Calculated properties

V₁₂CoGe₃ [Pmmm]
functional: DFT-r2SCAN
mean V Bader volume: 11.5 Å3
mean Co Bader volume: 16.0 Å3
mean Ge Bader volume: 18.1 Å3

Ti₂MnCo [P4/mmm]
functional: DFT-r2SCAN
C_abs/V of a small sphere in water (400–700 nm): 8.0 μm²/μm³
C_abs/V of a small sphere in water (700–1350 nm): 3.4 μm²/μm³

Rb₂Am₃O₆ [C2/m]
functional: DFT-r2SCAN
4p orbital population per Rb atom (occupied states): 5.9
band center ε_4p − EF of occupied Rb states: -12.26 eV
6d orbital population per Am atom (occupied states): 1.2
band center ε_6d − EF of occupied Am states: -4.22 eV
5f orbital population per Am atom (occupied states): 6.1
band center ε_5f − EF of occupied Am states: -1.23 eV

V₆O₇F₅ [Pm]
functional: r2SCAN+U
3d orbital population per V atom (occupied states): 3.0
band center ε_3d − EF of occupied V states: -2.80 eV
2p orbital population per O atom (occupied states): 4.9
band center ε_2p − EF of occupied O states: -4.39 eV
2p orbital population per F atom (occupied states): 5.6
band center ε_2p − EF of occupied F states: -6.72 eV

CrNi₅Rh₆ [Cmmm]
functional: DFT-r2SCAN
volume: 12.6 Å3/atom

Sr₂Ca₃Si₇ [P6̄2m]
functional: DFT-r2SCAN
absolute value of eQV_zz/h at the calcium nucleus: 0.441 MHz
frequency of the uppermost Ca NQR line: 0.090 MHz

Zr3Cu4Si4 [Immm]
functional: DFT-r2SCAN
minimum copper–silicon bond distance d_min: 2.34 Å
minimum zirconium–silicon bond distance d_min: 2.78 Å

Mn₃Au₅ [C2/m]
functional: DFT-r2SCAN
net spin moment: 0.00 μB/atom